Simulation summary

Crystal	System	Theory	Upward displacement of the departing fragment at t = 11.8 fs [angstrom]	Upward displacement of the departing fragment at t = 23.8 fs [angstrom]	Upward displacement of the departing fragment at t = 37.3 fs [angstrom]	Upward displacement of the departing fragment at t = 52.3 fs [angstrom]	Upward displacement of the departing fragment at t = 68.8 fs [angstrom]	Upward displacement of the departing fragment at t = 88.3 fs [angstrom]
initially bare monoclinic HfO2(-111), then modified (added HCl: 0.8 per nm²)	recoil ejection of HfCl from the surface, kick along the outward normal to the group HfCl as a whole with ligands that it shared with its neighbours, which has 6 Hf-O and 2 Cl-Hf bonds to the surface and whose Hf lies 1.82 Å below the highest atom, 1.31 nm² cell at 0 K, one trajectory after a recoil of 22.91 eV, the departing fragment being the kicked atoms with any ligands that hung on them, less any that have broken away	r2SCAN molecular dynamics	0.53	1.02	1.53	2.03	2.52	3.01